DFT results

At the scalar-relativistic MP2 level, the isolated neutral Ti–Lu diatomic system (for the lowest-energy unrestricted determinant found) (remark: unlike r2SCAN's) shows a 2M_S at R = 1.8 Å of 1 and a 2M_S at R = 2.2 Å of 1.
At the scalar-relativistic PBE0 level, the isolated neutral Ar–Pt diatomic system (for the lowest-energy unrestricted determinant found) (remark: unlike r2SCAN's) shows a 2M_S at R = 2.4 Å of 0.00.
According to scalar-relativistic r2SCAN, the isolated neutral Si–S diatomic system (for the lowest-energy unrestricted determinant found) has a 2M_S at R = 0.125 Å of 0.00, a 2M_S at R = 0.15 Å of 0.00, a 2M_S at R = 0.2 Å of 0.00, a 2M_S at R = 0.25 Å of 0.00, a 2M_S at R = 0.3 Å of 2 and a 2M_S at R = 0.35 Å of 2.
At the scalar-relativistic Hartree-Fock level, the isolated neutral Ir–Hg diatomic system (for the lowest-energy unrestricted determinant found) (remark: unlike r2SCAN's) shows a 2M_S at R = 1.2 Å of 5, a 2M_S at R = 1.3 Å of 5, a 2M_S at R = 1.8 Å of 3 and a 2M_S at R = 2 Å of 3.